Au6Pt6W3Mo (space group I4mm)
functional: GGA-PBE
density: 18.83 g/cm³
mean distance to the nearest neighbour: 2.788 Å
lattice constant a: 5.628 Å
lattice constant c: 16.70 Å
mean distance from Mo to its 12 nearest neighbours: 2.853 Å
mean distance from W to its 12 nearest neighbours: 2.865 Å

MgCdGa4O8 (space group F-43m)
functional: GGA-PBEsol
density: 5.856 g/cm³
mean distance to the nearest neighbour: 2.009 Å
lattice constant a: 8.511 Å
mean distance from Mg to its 4 nearest neighbours: 2.017 Å
mean distance from Cd to its 4 nearest neighbours: 2.104 Å

Se2S (space group C2)
functional: PBE+D3(BJ)
density: 4.403 g/cm³
mean distance to the nearest neighbour: 2.268 Å
mean distance from Se to its 2 nearest neighbours: 2.351 Å
mean distance from S to its 2 nearest neighbours: 2.268 Å

NbTaN2 (space group C2)
functional: GGA-PBEsol
density: 11.76 g/cm³
mean distance to the nearest neighbour: 2.200 Å
lattice constant a: 4.084 Å
lattice constant b: 10.22 Å
lattice constant c: 6.457 Å
β of the conventional cell: 108.4 °

NiPd2PtSi2Ge2 (space group Pm)
functional: GGA-PBEsol
density: 9.496 g/cm³
mean distance to the nearest neighbour: 2.407 Å
lattice constant a: 5.539 Å
lattice constant b: 3.522 Å
lattice constant c: 5.989 Å
β of the conventional cell: 90.55 °

Rh3Fe3SiGe2 (space group P-6)
functional: GGA-PBEsol
density: 8.834 g/cm³
mean distance to the nearest neighbour: 2.415 Å
lattice constant a: 6.347 Å
lattice constant c: 3.500 Å
mean distance from Ge to its 9 nearest neighbours: 2.529 Å
mean distance from Si to its 9 nearest neighbours: 2.468 Å

Cd3HgS4 (space group Pm)
functional: GGA-PBE
density: 5.280 g/cm³
mean distance to the nearest neighbour: 2.565 Å
lattice constant a: 6.846 Å
lattice constant b: 4.205 Å
lattice constant c: 7.276 Å
β of the conventional cell: 90.01 °

InGa3P2Sb2 (space group Fmm2)
functional: GGA-PBEsol
density: 5.143 g/cm³
mean distance to the nearest neighbour: 2.480 Å
lattice constant a: 8.269 Å
lattice constant b: 8.338 Å
lattice constant c: 11.79 Å
mean distance from In to its 4 nearest neighbours: 2.666 Å

CuAgLa2Se4 (space group Pma2)
functional: GGA-PBEsol
density: 6.784 g/cm³
mean distance to the nearest neighbour: 2.602 Å
lattice constant a: 7.647 Å
lattice constant b: 7.568 Å
lattice constant c: 6.473 Å
mean distance from Ag to its 3 nearest neighbours: 2.547 Å

La8O8TeSSe2 (space group C2/m)
functional: GGA-PBEsol
density: 6.350 g/cm³
mean distance to the nearest neighbour: 2.532 Å
lattice constant a: 14.05 Å
lattice constant b: 8.110 Å
lattice constant c: 10.02 Å
β of the conventional cell: 134.5 °

RuCoAl4 (space group I4/mmm)
functional: GGA-PBE
density: 4.609 g/cm³
mean distance to the nearest neighbour: 2.506 Å
mean distance from Co to its 10 nearest neighbours: 2.554 Å

CsKY2Cd2N4 (space group I-42m)
functional: GGA-PBEsol
density: 4.541 g/cm³
mean distance to the nearest neighbour: 2.441 Å
lattice constant a: 5.898 Å
lattice constant c: 13.26 Å
mean distance from Cs to its 6 nearest neighbours: 3.222 Å
mean distance from K to its 6 nearest neighbours: 3.153 Å